We ran DFT-LDA on a neutral Ga vacancy defect (Vac_{Ga}) (site 1 of 2) in Ga₂Al₃BAs₆ [Pm, no. 6] (24-atom cell) (remark: doubtful: the cell, or its vacuum, may be too small for this result) and found that its calculated widest gap in the density of states around E_F is 0.906 eV.

We ran r2SCAN+rVV10 on FeGa₃ (iron trigallide) [P4₂/mnm, no. 136] and found that its calculated widest gap in the density of states around E_F is 0.602 eV and its calculated energy gap between occupied and unoccupied states is 0.602 eV.

We ran B1WC on Ca₄Y₇PbO₁₆ [Cm, no. 8] (close pair) and found that its calculated widest gap in the density of states around E_F is 2.819 eV and its calculated energy gap between occupied and unoccupied states is 2.819 eV.

When a neutral interstitial O atom (Oᵢ) in AlB₄N₅ [I4̄, no. 82] (30-atom cell) is calculated with DD-RSH-CAM, the calculated widest gap in the density of states around E_F is 6.251 eV and the calculated energy gap between occupied and unoccupied states is 6.251 eV.